compound, space group, theory, remark, conduction-band effective mass [m₀]
trigonal ordered Mg0.5Zn0.5S, "P3m1, trigonal", GGA-PBEsol, -, 0.20
Pb4Hg2S5Se, P3m1, GGA-PBEsol, doubtful: the gap is so narrow that the bands may be inverted, 0.10
orthorhombic Cs4F3Br, "Pmmm, orthorhombic", r2SCAN meta-GGA, -, 0.43
orthorhombic PtPd2Sc3Li3Si3, "Imm2, orthorhombic", AM05, -, 1.02